Simulation summary

At the HSE06 level, Mn2Rh3Sb (space group P-3m1) shows a computed band gap of 0.00 eV.
At the PET-OMat-S (machine-learned potential) level, the scandium indium selenide Sc2InSe (space group R-3m) shows a formation energy of -0.98 eV per atom.
According to GGA-PBEsol, TiAu4 (space group I4/m) (+1.5% uniaxial strain along [100], other dimensions held) has a density of states within about 0.2 eV of the Fermi level of 0.676 states/eV per atom, an energy relative to the unstrained cell of 2.489 meV/atom and a uniaxial stress, positive in tension of 3.194 GPa.
According to rev-vdW-DF2, Hf2NbS5Te (space group Cm) has a computed band gap of 0.00 eV.
According to r²SCAN, the calcium ruthenium sulfide Ca3RuS6 (space group R-3c) has a volume of 22.1 Å³ per atom.
According to rSCAN, K3BBi2 (space group C2/c) has a hole mass (harmonic mean over directions) of 0.566 m_e.
According to GGA-PBEsol, Ba2ZrTiO6 (space group P4/mmm) has a median energy of the optical transitions of 7.038 eV.
According to GGA-PBEsol, Ti3Nb3Pt2 intermetallic (space group R32) has a formation energy of -0.60 eV per atom.